When O interstitial near the amorphous HfO2/amorphous Al2O3 interface (5.1 Å inside a-Al2O3 from interface 2, coordinated by 2 O (q = +2) or 3 Al (q = -2)) is calculated with HSE (remark: one site in one model; a metastable level; the glass itself may hold the carrier; includes a wider rearrangement of the stack; the defect moves or rebonds away from this site; not converged with the cell's size; this method missed its lab check), the (-1/-2) charge transition level above the a-HfO2 VBM is 0.50 eV, the E_CBM(a-HfO2) − ε(-1/-2) is 5.05 eV, the (-1/-2) charge transition level above the a-Al2O3 VBM is 0.37 eV and the E_CBM(a-Al2O3) − ε(-1/-2) is 5.07 eV.